Computed values

compound & case & theory & remark & final-state energy EFS measured from the neutral passivated site and gas-phase HCl at infinite separation [eV] \\
\hline
a Ge dangling bond (backed by two Ge and one O) near the interface of GeO2 on Ge(001) & 0.9 Å into the Ge from interface 1, total charge 0, reaction: among the atoms of Ge-H + HCl, a step that breaks Ge-H and O-H and forms Ge-Cl and H-H & r²SCAN & one path at one site in one model; the products have a lower arrangement; not checked against measurements & 1.31 \\